Computed values

We ran r2SCAN on one Ir interstitial in organosilicate glass (SiCOH) with one CH3 per Si (average of the lowest-energy sites of the cells) (remark: not checked against measurements; the glass is a bond-switching model) and found that its charge-state transition level (1+/0) referenced to the VBM is 2.38 eV and its charge-state transition level (0/1-) referenced to the VBM is 3.68 eV.
When gaseous FeCp(CO) (name: carbonyl(cyclopentadienyl)iron) is calculated with CCSD(T)//ωB97X-D3(BJ) (remark: a ground state's spin is unsure), the adiabatic ionisation potential (AIP) is 7.09 eV.
We ran HSE06 on r2SCAN geometries on Ge on Si's site at the 90° Shockley partial in Si [Fd-3m] (Burgers vector 1/6⟨112⟩, line along ⟨110⟩, glide plane (111), core structure: glide set, with the single-period reconstruction, one defect per 15.4 Å of line) (remark: the same calculation in r2SCAN missed its lab check) and found that its defect–dislocation interaction energy, attraction counted as positive, Fermi energy 0.1 eV above the valence band edge is 0.10 eV and its defect–dislocation interaction energy, attraction counted as positive, Fermi energy 0.98 eV above the valence band edge is 0.10 eV.
When C on Se's site beside a vacancy of Se across the layer in free-standing monolayer 2H-MoSe2 is calculated with HSE06 (remark: such sites, shapes and spins missed their lab check), the net spin magnetic moment (q = -1) is 1 μ_B, the C–Mo bond length to the nearest neighbor (q = -1) is 1.96 Å, the q_Bader(C), charge state -1 is -1.19 e, the net spin magnetic moment (q = -2) is 2 μ_B, the C–Mo bond length to the nearest neighbor (q = -2) is 1.97 Å and the q_Bader(C), charge state -2 is -1.19 e.
We ran ωB97X-D3(BJ) on the saddle point for the gas-phase W(OH)₃Br₂ + H₂O → W(OH)₄Br + HBr protonolysis reaction (doublet path, step 1 of 2) and found that its length of the W–Br bond that is cleaved in the reaction is 3.77 Å, its Mayer bond order for the tungsten–bromine bond that undergoes cleavage in the reaction is 0.11, its length of the H–O bond that is cleaved in the reaction is 1.04 Å, its Mayer bond order for the hydrogen–oxygen bond that undergoes cleavage in the reaction is 0.76, its separation of the tungsten and oxygen atoms between which the reaction forms a bond is 2.15 Å and its MBO of the W–O bond that forms in the reaction is 0.48.
When an O atom (bonded to 3 Ga at 1.84 to 1.90 Å) in gallium zinc oxide (amorphous, 5 Ga per 1 Zn) (quenched structure 3, no defects) is calculated with LAK on r2SCAN geometries (remark: such values missed their lab check; a learned potential made the glass), the ¹⁷O quadrupole coupling constant (C_Q) is 5.16 MHz.
We ran r2SCAN+rVV10 on rescaled r2SCAN geometries on Bᵢ in Al1 Sc1 [Pm3̄m] (in 1 bar B₂H₆ + 1 bar H₂, provided no compound precipitates) (remark: not checked against measurements; beyond the dilute limit, so only a formal value) and found that its log10 of the boron solubility (atoms per host atom) at 400 °C is -0.9 and its log10 of the boron solubility (atoms per host atom) at 800 °C is 1.5.
We ran PBEsol on Mg- and W-codoped o-HfO₂ (Pca2₁), Mg at 6.25% and W at 6.25% of the cation sublattice (zero external stress, one special quasi-random Hf₂₈Mg₂W₂O₆₄ cell, domain-wall-free switching with interchange of the spacer and polar layers) (remark: the same calculation in r2SCAN+rVV10 missed its lab check; real films switch at far lower fields) and found that its forward intrinsic coercive field (maximum-slope estimate from the switching path) is 15.5 MV/cm and its backward-switching intrinsic Ec, from the steepest gradient of the energy–polarization path is 13.5 MV/cm.
When an O atom (bonded to 2 Ga and 1 Zn; 3.99 Å from the defect) at interstitial H (charge -1; as a hydroxyl; nearest metals Zn at 2.4 Å, Zn at 2.6 Å, Ga at 2.7 Å, In at 2.7 Å and In at 3.0 Å) in amorphous mixed oxide of indium, gallium and zinc in the atomic proportions 3:2:1 is calculated with r2SCAN (remark: such values missed their lab check; a learned potential made the glass; metals trap two of the electrons, and in HSE06 such forms are almost never as stable as charge +1; includes a lasting rearrangement of the glass), the ¹⁷O quadrupole coupling constant (C_Q) is 5.33 MHz and the quadrupole asymmetry parameter η is 0.58.
We ran PBE0-D3(BJ)//ωB97X-D3(BJ) on the gas-phase dissociation V(SiMe3)Cl3 → VCl3 + SiMe3 (remark: not checked against measurements) and found that its energy required to break the bond at T = 0 K is 1.64 eV.
We ran HSE06 ΔSCF on r2SCAN+rVV10 geometries on a Ti atom (bonded to 4 O, and to O of the surface) of intact adsorbed Ti(OMe)4 on hydroxylated α-Al2O3(0001), with 15.3 bridging OH per nm² (coverage 0.73 per nm²) (remark: not checked against measurements; less sure, as electrons probably drifted into a level that the hole pulls down; less sure for a transition metal in a compound) and found that its core-level Ti 2p3/2 binding-energy shift (relative to Ti bonded to 4 O in gaseous Ti(OMe)4) is -0.50 eV.
When Ru on Al's site in wurtzite AlN [P63mc] (charge -1, spin 1, about C3v symmetry, nucleus: Al with 4 N at 1.85 to 1.92 Å, 2.92 Å from the atom with the most spin, mean of 3 alike) is calculated with HSE06 (remark: the ground state is unsure; the sign means little, as η is near 1), the ²⁷Al CQ is -2.26 MHz and the η is 0.97.
When the reaction Si-O + CH3OH → Si-OCH3 + H-O of one molecule with one Si-O bond in organosilicate glass (SiCOH) with CH2 as a quarter of its bridges (modelled as Si32C16O48H32) (at one 1.62 Å bond picked as typical, with the attacked Si bonded to 4 O, and the leaving O to 2 Si at an angle of 128° to the bond) is calculated with r2SCAN+rVV10 (remark: this method missed its lab check on reaction energies; the glass is a bond-switching model), the ΔE_rxn (vs. free molecule + empty glass, negative = favourable) is 1.11 eV.
We ran r2SCAN on an In atom (with a share of the trapped electrons; neighbours O at 2.16, 2.17 and 2.21 Å; nearest metal Zn at 2.77 Å; 1.7 Å from the defect) at an O vacancy (charge 0; the missing O was bonded to 2 In and 2 Zn; nearest metals In at 1.7 Å, Zn at 1.9 Å, Zn at 2.1 Å, In at 2.9 Å and Zn at 3.2 Å) in indium zinc oxide (amorphous, 1 In per 5 Zn) (remark: a learned potential made the glass; it may ionize in a larger cell) and found that its defect-induced increase in the s-electron population of the atom's sphere is 0.17.
We ran PBE0-D3(BJ)//ωB97X-D3(BJ) on the reactant complex of the gas-phase ligand exchange Rh(CH3)2Cl + Al(CH3)3 → Rh(CH3)3 + Al(CH3)2Cl (singlet) (remark: not checked against measurements) and found that its relative enthalpy at 298 K (vs. separated reactants) is -108.2 kJ mol⁻¹.
We ran r2SCAN+rVV10 on the band of the bend of OH bonded to Si (the highest in wavenumber of 3 such; one mode per cell) at the reacting site after the step O-H* + SiPh(OMe)3 → O-SiPh(OMe)2* + MeOH on hydroxylated (101) face of α-cristobalite SiO₂ with 4.9 OH nm⁻² present as single silanols (slab model with a cell area of 1.6 nm²) (remark: such values missed their lab check in r2SCAN+rVV10; the product may have lower forms) and found that its band position (harmonic approximation) is 1042 1/cm and its harmonic wavenumber with deuterium substituted for hydrogen is 781 1/cm.
When the dissociation of gaseous Co(OAc)₃ into Co(OAc)₂ and OAc is calculated with PBE0-D3(BJ)//ωB97X-D3(BJ) (remark: not checked against measurements), the energy required to break the bond at T = 0 K is 1.89 eV.
We ran r2SCAN+rVV10 on the reaction H2S → SH* + H* (dissociative adsorption) on bare HfO₂(1̄11) (monoclinic) (computational cell spanning 1.31 nm^2) (remark: charges from the smooth valence density) and found that its QTAIM charge on the reacting Hf atom at the transition state is 2.63 e, its QTAIM charge on the reacting O atom at the transition state is -1.24 e, its QTAIM charge on the reacting S atom at the transition state is -0.25 e and its QTAIM charge on the reacting H atom at the transition state is 0.32 e.
When the As_Si–B_C complex in 4H-silicon carbide (lowest-energy configuration for each charge state) is calculated with HSE06 (remark: not checked against measurements), the relaxation volume at charge +1, Fermi level at the top of the valence band is 6.4 Å3, the Ω_rel for q = +1 with EF at the conduction-band minimum is 6.8 Å3, the strain derivative of the defect formation energy, dE_f/dε, for biaxial tension in the (001) plane, q = +1, EF at the VBM is -167 meV/%, the strain derivative of the defect formation energy for uniaxial stress along [100] (tensile strain positive), charge state +1, EF at the VBM, minimum over defect orientations is -113 meV/% and the max ∂E_form/∂ε for [100] uniaxial stress, tension positive, maximum taken over orientations, charge state q = +1, εF = VBM is -25 meV/%.
When Al(CH₃CH(CH₃)O)(CH₃)(OH)(g) + H₂O(g) → Al(CH₃CH(CH₃)O)(OH)₂(g) + CH₄(g) is calculated with r2SCAN-D4//ωB97X-D3(BJ) (remark: the same calculation in ωB97M-V missed its lab check on activation energies), the singlet TS enthalpy relative to isolated reactants (T = 298 K) is -22.6 kJ mol⁻¹.
When one Br atom on suspended single-layer 1H-MoS₂ with one upper-face S replaced by O is calculated with HSE06-D3(BJ) on r2SCAN+rVV10 geometries (remark: barely checked against measurements), the Eb (most stable site, vs. free atom, positive when bound) is 0.73 eV, the deepest-site energy with respect to half a Br₂ molecule is 0.42 eV and the relative stability vs an adatom on the pristine sheet at the deepest site (negative = more stable) is 0.01 eV.
When a Zn atom (bonded to 4 O at 1.91 to 2.07 Å) in amorphous InGaZnO4 (cooled at 3 K/ps) (defect-free, quenched sample 6) is calculated with LAK on r2SCAN geometries (remark: such values missed their lab check; a learned potential made the glass), the ⁶⁷Zn C_Q is -24.3 MHz.
When the Al_Zr–C_O complex in HfZrO₄ (HZO) [Pc] (polar orthorhombic phase, Hf and Zr in alternate (001) planes, charge +3, at a 3-fold site of O, C1 symmetry, local vibrational mode: the highest of 3) is calculated with r2SCAN, the fraction of the mode's kinetic energy localized on the defect's C atom is 0.61, the fractional contribution to the kinetic energy of the mode from one oxygen atom located 1.29 Å from the defect carbon is 0.28 and the fractional contribution to the kinetic energy of the mode from one oxygen atom located 1.31 Å from the defect carbon is 0.10.
We ran r2SCAN on an O vacancy with added H near the interface of HfO2/SiO2 on Si(001) (model 2) (0.0 Å into the Si from interface 1, the upper (001) face of Si against SiO2) (remark: one site in one model; the same calculation in HSE06 missed its lab check) and found that its +1/-1 CTL with respect to the VBM of Si is 0.60 eV.
When an O atom (neighbours Ga at 1.85 Å (which has 4 O), Zn at 1.97 Å (3 O), Zn at 2.06 Å (3 O), Zn at 2.09 Å (5 O); 2.75 Å from the defect) at an O vacancy (charge 0; the missing O was bonded to 1 Ga and 2 Zn; nearest metals Ga at 1.5 Å, Zn at 1.6 Å, Zn at 2.0 Å, Ga at 3.1 Å and Zn at 3.6 Å) in gallium zinc oxide (amorphous, 1 Ga per 2 Zn) (1 eV line broadening, absolute energy scale set by the measured peak of ZnO) is calculated with r2SCAN with a full core hole (remark: not checked against measurements; a learned potential made the glass), the maximum cross-section σ_max of the 1st of 2 O K-edge absorption peaks is 0.96 Mb and the maximum cross-section σ_max of O K-edge absorption peak 2 of 2 is 0.57 Mb.
When wurtzite ZnO with yttrium substituted on 12.5% of cation sites and a compensating cation-vacancy concentration of 6.25% of cation sites (fully relaxed, single Zn₃₉Y₆O₄₈ SQS) is calculated with PBEsol (remark: the same calculation in r2SCAN+rVV10 missed its lab check), the ordinary component of the high-frequency dielectric tensor, E ⊥ c is 4.70 and the optical dielectric constant along the c-axis is 4.80.
We ran r2SCAN on the 10 O atoms (those within 4 Å of the defect) at an O vacancy (charge 0; the missing O was bonded to 3 In and 1 Zn; nearest metals In at 2.0 Å, Zn at 2.4 Å, In at 2.5 Å, In at 2.5 Å and In at 3.0 Å) in amorphous mixed oxide of indium, gallium and zinc in the atomic proportions 1:3:6 (remark: not checked against measurements; a learned potential made the glass; it may ionize in a larger cell) and found that its average O 1s XPS binding-energy shift (initial-state approximation, referenced to the same atoms without the defect) is 0.05 eV.
When the defect pair of copper and off-center sulfur, each replacing one aluminum atom, in Al (aluminum) [Fm3̄m] (108-site cell, d_pair = 4.34 Å, site-to-site distance 3.99 Å, no host neighbors in common, CN(S–Al) = 3) is calculated with PBEsol on rescaled r2SCAN geometries (remark: the same calculation in r2SCAN missed its lab check on indium's pairs in Cu and Ag; may include binding to the vacancy beside S; may not be converged with the k-mesh), the binding energy Eb (positive values indicate an attractive interaction) is 0.002 eV.
When the gas-phase protolysis Pt(CH3)2CpF + HF → Pt(CH3)CpF2 + CH4 is calculated with ωB97M-V//ωB97X-D3(BJ), the κ_Eckart (highest TS, 100 °C) is 1.3, the κ_Eckart (highest TS, 200 °C) is 1.2, the κ_Eckart (highest TS, 300 °C) is 1.1 and the κ_Eckart (highest TS, 400 °C) is 1.1.
When an As vacancy in the interface region of Al₂O₃ on As-terminated GaAs(001) (6.5 Å into the GaAs from interface 1, the upper As-terminated (001) face of GaAs against Al2O3, at a site bonded to 4 Ga) is calculated with HISS (remark: one site in one model; the defect moves or rebonds away from this site; not converged with the cell's size; the same calculation in HSE06 missed its lab check), the -1/-3 CTL relative to the GaAs VBM is 0.96 eV.
We ran rev-vdW-DF2 on an ordered monolayer of the amine C6H7N (R-NH2 → RNH2*, R = phenyl) on adsorbate-free monoclinic ZrO₂(001) surface (surface density 3.73 molecules per nm², 1 in each cell) (remark: not checked against measurements; the surface may rebuild to a lower form) and found that its per-molecule reaction energy ΔEr (from the uncoated surface and gaseous reactant, ΔEr < 0 favorable) is -1.55 eV and its monolayer formation energy per unit area from the uncoated surface and the gas (negative if favourable) is -5.8 eV/nm².
We ran r2SCAN on an O atom (bonded to 2 In and 1 Ga; 3.82 Å from the defect) at an O vacancy holding two H (charge +2; as one H on metal and a hydroxyl; the missing O was bonded to 2 In and 2 Ga; nearest metals Ga at 2.0 Å, In at 2.3 Å, Ga at 2.3 Å, In at 3.0 Å and In at 3.3 Å) in indium gallium oxide (amorphous, 1 In per 1 Ga) (remark: such values missed their lab check; a learned potential made the glass) and found that its ¹⁷O quadrupole coupling constant (C_Q) is 5.96 MHz and its quadrupole asymmetry parameter η is 0.21.